Calculated properties

crystal & symmetry & system & method & remark & ΔH$_{f}$ [eV/atom] \\
\hline
In1 N5 Sc3 Y1 & Cmcm, orthorhombic & - & r2SCAN+rVV10 & doubtful: it includes the strain energy of another functional's geometry & -1.73 \\
Ag5InBiO6 & P312 & - & LDA & - & -0.82 \\
Cr1 Ta1 Te4 & P2/m, monoclinic & in the ferromagnetic phase & rev-vdW-DF2 & - & -0.22 \\
Ga3 Pt1 Y1 & I$\bar{4}$m2, tetragonal & - & SevenNet-l3i5 (machine-learned potential) & - & -0.69 \\
Zn2SeTe & C2/m & - & rev-vdW-DF2 & - & -0.24 \\
Fe1 Ni1 Si1 V1 & I$\bar{4}$m2, tetragonal & - & PET-OMat-S (machine-learned potential) & - & -0.37 \\
Si8 Ti3 Zr1 & Amm2, orthorhombic & - & PBEsol & doubtful: it includes the strain energy of another functional's geometry & -0.67 \\
Ag1 Ge1 La3 S7 & P6$_{3}$, hexagonal & - & PBE & - & -1.53 \\
C1 Ge1 Nb1 Sn1 & P3m1, trigonal & - & MACE-MPA-0 (machine-learned potential) & - & 0.50 \\
Al3 O6 Sc1 & Cm, monoclinic & - & PBE & doubtful: it includes the strain energy of another functional's geometry & -3.05 \\
In2 S1 Se1 & P$\bar{6}$m2, hexagonal & P$\bar{6}$m2 ordering, 0% unlike pairs & PBE+D3(BJ) & - & -0.53 \\
Al5 Ga1 P6 & P31m, trigonal & - & r2SCAN & doubtful: it includes the strain energy of another functional's geometry & -0.70 \\